Simulation summary

According to PW6B95-D3(BJ)//ωB97X-D3(BJ), the gas-phase reaction SiCl3(CH2CH2CH3) + cyclo[OSiH2OSiH2OSiH2OSiH2] → SiCl2(CH2CH2CH3)(OSiH2OSiH2OSiH2OSiH2Cl) (second reactant: a molecular model of a siloxane ring of four Si; surface modeled: silica) (remark: not checked against measurements; part of the path wasn't followed, so the barrier may be higher) has a ΔH‡ (298 K, singlet path, vs. separated reactants) of 93.6 kJ mol⁻¹.
At the r²SCAN ΔSCF level, Sn on Al's site in alpha-Al2O3 (space group R-3c) (charge +1, atom: O with 3 Al at 1.85 to 2.02 Å and 1 Sn at 1.97 Å, 2.0 Å from the defect) (remark: such values missed their lab check) shows a ΔE_B(O 1s) relative to the perfect crystal of 0.85 eV, an initial-state contribution to the O 1s core-level shift relative to the perfect crystal of 1.14 eV and a final-state term of the O 1s CLS (referenced to the defect-free bulk) of -0.29 eV.
According to harmonic transition-state theory on RPBE//rev-vdW-DF2, the reaction Ti(N(CH3)2)2Cl* + AlH(CH3)2Cl* → TiH(N(CH3)2)2Cl* + Al(CH3)2Cl* on Al-terminated Al3Ti(110) (remark: an adsorbate has partly split; only an estimate, as no saddle converged) has a 300 °C reverse rate constant per site at unit coverages, log10(k/s⁻¹) of 6.0.
At the optB88-vdW//rev-vdW-DF2 level, dissociation of adsorbed SiH4 into SiH3* and H* on Si-terminated Mo3Si(110) (remark: not checked against measurements) shows a reaction energy with each species adsorbed separately of 0.25 eV.
According to HISS, vacant O site near the boundary between non-crystalline SiO2 and non-crystalline InGaZnO4 (model 2) (distance to interface 1 = 1.2 Å, in a-InGaZnO4, nearest neighbors 1 × In, 2 × Zn) (remark: one site in one model; the glass itself may hold the carrier; the defect moves or rebonds away from this site; a nearby site is lower; not converged with the cell's size; a lower structure may be missing; the same calculation in HSE06 missed its lab check) has a Fermi level above the amorphous InGaZnO4 VBM at which charge states +2 and 0 have equal formation energy of 3.53 eV.
At the r²SCAN+rVV10//rev-vdW-DF2 level, dissociation of adsorbed CH3C(CH)CH2 into CH3C(C)CH2* and H* on Al-terminated Al3Ta(110) (remark: not checked against measurements) shows a reaction energy with each species adsorbed separately of 0.38 eV.
According to r2SCAN, wurtzite AlN with Ca on 16.7% of the cation sites and Hf on 16.7% of the cation sites ((0001) film at +2% biaxial strain, one quasi-random Al32Ca8Hf8N48 cell, single domain) (remark: the same calculation in r2SCAN+rVV10 missed its lab check) has a piezoelectric modulus d33,f of a laterally clamped film along the surface normal of 11.12 pm/V.
At the ωB97M-V/SMD//B3LYP-D4 with 12 explicit outer waters and a learned potential's vibrations level, the aqueous conversion of [Sr(NH2OH)(H2O)7]²⁺ (dodecahedral, singlet, ligand bound by 1 amine N, protonated at O on N) to [Sr(NH2OH)(H2O)7]²⁺ (dodecahedral, singlet, ligand bound by 1 O on NH, protonated at coordinated O on N) (ligand, in any protonation state: hydroxylamine) (remark: not checked against measurements; unsure by about 10 kJ/mol) shows a standard-state Gibbs free energy change (25 °C) of 12.0 kJ mol⁻¹.
At the r2SCAN level, a Zn atom (bonded to 4 O; 3.78 Å from the defect) at interstitial H (charge -1; as a hydroxyl; nearest metals In at 2.7 Å, In at 2.7 Å, In at 2.9 Å, In at 3.1 Å and Zn at 3.1 Å) in amorphous In-Zn oxide (In:Zn = 1:1) (remark: not checked against measurements; a learned potential made the glass; it may ionize in a larger cell; metals trap two of the electrons, and in HSE06 such forms are almost never as stable as charge +1; includes a lasting rearrangement of the glass; without the cell's charged background, about 0.2 eV higher per unit of positive charge; with the core hole its sign may differ) shows an initial-state contribution to the Zn 1s binding energy shift from the average over Zn atoms in the defect-free film of -0.21 eV and an initial-state Zn 1s core-level shift (CLS) from the same atom's binding energy in the pristine structure of -0.16 eV.
According to vdW-DF2, Me2AlCl on bare TiN(100) (molecularly adsorbed at 0.86 per nm²) (remark: the same calculation in r2SCAN+rVV10 missed its lab check; counts from the monomer, though the vapour can be largely dimers) has a ΔE_ads (negative means binding) of -1.63 eV.
At the r²SCAN with HSE06 band edges level, the Zn interstitial in boron nitride (space group F-43m) (optimal growth conditions for doping, Zn at 0 eV on a chemical-potential scale where the pure element is 0) (remark: a lower state may be missing; the guest may have taken a host atom's site; not converged with the cell's size; not checked against measurements) shows a defect formation energy at the valence band maximum (q = -1) of 19.38 eV and a defect formation energy at the valence band maximum (q = -2) of 24.53 eV.
At the r²SCAN+SOC + Boltzmann transport with a constant mean free path level, La4C2Cl5 (space group Immm) (r2SCAN-relaxed structure, a < b < c) (remark: not checked against measurements; without dispersion, so weakly bound layers or chains may lie too far apart) shows a Δρ_⊥/ρ_0 (orbital, averaged over three axes, Bλ = 100 T·nm) of 0.95 %, a Δρ_⊥/ρ_0 (orbital, averaged over three axes, Bλ = 1000 T·nm) of 54 %, an orbital magnetoresistance with field parallel to current (average of three axes, B times mean free path = 100 T nm) of 0.54 % and an orbital magnetoresistance with field parallel to current (average of three axes, B times mean free path = 1000 T nm) of 9.8 %.